FeCo2Ga in Fm-3m, Cr substituting for Fe, 25% Cr; HISS; near-Fermi-level density of states (DOS, window half-width ≈ 0.4 eV) 0.338 states/eV per atom; spin polarization near the Fermi level -19.15 %; net spin magnetisation per cell 27.65 μ_B; highest spin moment of any atom 3.758 μ_B
Ca4N2BrI in R-3m, Te at the Br position (Te_Br), 1 in 4; DFT-HSE06; calculated widest band gap in the vicinity of the Fermi level 3.211 eV; calculated gap between the highest occupied and lowest unoccupied levels 0.000 eV